First-principles data

Formula; Space group; Case; Method; Remark; Result; observed
Au2InBi; P4/mmm; -; r2SCAN; -; "average DOS within approximately ±0.2 eV of the Fermi level 0.420 states/eV per atom; avg. Fermi velocity vF 10.33 10⁵ m/s"; -
Mo6Co7; R-3m; +2.4% uniaxial strain along [0001]; r2SCAN; -; "lattice parameter a 4.725 angstrom; unit-cell edge length c 26.17 angstrom; density ρ 9.731 g cm⁻³; ⟨dNN⟩ 2.480 angstrom; min. Co–1NN distance 2.337 angstrom; distance from Co to its farthest first-shell neighbor 2.838 angstrom"; unstrained Mo6Co7 (μ hR13, R-3m): a = 4.77 Å
Ga2Al2NP3; Cm; -; SCAN+rVV10; doubtful: it includes the strain energy of another functional's geometry; E_f -0.6 eV atom⁻¹; -
AsNO; I212121; on the lattice of PNO; HSE06; -; "vt (polycrystal) 2.460 km/s; Debye temperature ΘD from the average sound velocity 353.0 K"; -
Sn5Se5S; Cm; -; LDA; -; calculated band gap Eg 0.0 eV; -
Mn4Hg2S5Se; P3m1; -; PET-OMat-S (machine-learned potential); -; "C44 14.67 GPa; Poisson's ratio (Hill) 0.366; vL (polycrystal) 3.950 km/s; vt (polycrystal) 1.814 km/s; Debye temperature ΘD from the average sound velocity 209.6 K"; -
Rb2LiAuH6; I4/mmm; +1% uniaxial strain along [100], other dimensions held; PBEsol; -; calculated band gap Eg 2.2 eV; -
MoPt2; Immm; +1% biaxial strain in the (010) plane; LDA; -; "average DOS within approximately ±0.2 eV of the Fermi level 0.618 states/eV per atom; avg. Fermi velocity vF 5.226 10⁵ m/s"; -